1. C1 Sc2 Ti1 Zn1 [P4/mmm]: r2SCAN optical dielectric constant (real part, 633 nm) 6.5, imaginary part of the dielectric function at 633 nm 16
2. Al1 Cu1 La1 Si2 [I-4m2]: r2SCAN formation energy per atom -0.5 eV per atom